{"compound": "saddle point for F migration into the Si-terminated (021) surface of ZrSi2", "system": "axes c < a < b, the most weakly bound atom of an adsorbed layer of 4.9 F atoms/nm² (3 per cell), with the others left on the surface, between its most stable site up to 2.58 Å deep and that 2.58 to 5.16 Å deep", "method": "rev-vdW-DF2", "remark": "the saddle leads to a state with another adatom moved", "lower transverse-mode frequency of fluorine in the rigid-lattice approximation [cm⁻¹]": 196, "larger of the two fluorine normal-mode frequencies transverse to the reaction path with the host immobilized [cm⁻¹]": 445}